Computed values

Na3InCl6 in P-31c; r²SCAN+rVV10; rms displacement at 298 K (Na, c) 0.172 Å; rms displacement at 298 K (Na, perpendicular to c) 0.164 Å; rms displacement at 298 K (In, c) 0.135 Å; rms displacement at 298 K (In, perpendicular to c) 0.138 Å; rms displacement at 298 K (Cl, c) 0.162 Å; rms displacement at 298 K (Cl, perpendicular to c) 0.162 Å